Calculations on a shorted capacitor of wurtzite Al0.67Sc0.33N (0001) on Pt(111) and under Hf-ended HfN(111) (8 cation planes thick, ordered alloy with zigzag chains of the rarer cation, fcc Pt and rock-salt HfN strained to fit the film, abrupt single-domain model, polarized toward the top interface) with r²SCAN+rVV10 (remark: not checked against measurements) yield an internal electric field along the film normal (positive along the polarization) of -7.7 MV/cm.